Calculated properties

rSCAN predicts that HfTaB2 [Amm2] has a density of states within about 0.2 eV of the Fermi level of 0.293 states/eV per atom and a mean Fermi velocity of 6.059 10⁵ m/s.
LAK gives the sodium ruthenium bromide Na2RuBr6 [Fm-3m] a density of states within about 0.2 eV of the Fermi level of 0.571 states/eV per atom, a spin polarisation near the Fermi level of -100 % and a largest spin moment on one atom of 1.474 μB.